According to PBEsol, Si: the Si(001) surface with 1 Al, 2 O and 1 H added, structure 95a7ea has an E − E_start of 0.88 eV.